When tetragonal ScPd$_2$Ge$_2$ (space group I4/mmm) (element: Ge) is calculated with PBEsol, harmonic, the root-mean-square displacement of Ge along one axis at 298 K by PBEsol is 0.104 Å. We ran PBEsol, harmonic on orthorhombic ZrGe (space group Cmcm) (element: Ge) and found that its root-mean-square displacement of Ge along one axis at 298 K by PBEsol is 0.072 Å.